First-principles data

Compound; Symmetry; Case; Functional; V/N [Å³ per atom]
lithium hexafluoroplumbate; R3, #146; -; PBEsol; 12.6
Ag₅LaSe₄; C2/m, #12; (100) biaxial strain, ε = -1.6%; PBEsol; 22.9